DFT results

Crystal  Space group  Case  Theory  Remark  Surface energy [J/m2]  experiment
monoclinic diindium trioxide (110) surface  C2/m  film 12.7 angstroms in thickness  PET-OMat-S (machine-learned potential)  -  1.12  -
rhombohedral MnNi (10-10) surface  R-3m  film 4.9 angstroms in thickness  r²SCAN  doubtful  3.01  -
cubic titanium (001) surface  Fm-3m  film 6.2 angstroms in thickness  PBEsol  doubtful: it includes the strain energy of another functional's geometry  1.80  Ti (P63/mmc): mean surface energy = 1.7 J/m²
beta-Si3N4  P63/m  (0001) surface, 4.4 Å film  PBE  doubtful: it includes the strain energy of another functional's geometry  2.83  Si3N4 (phase not stated): mean surface energy = 1.8 J/m² (clean powder)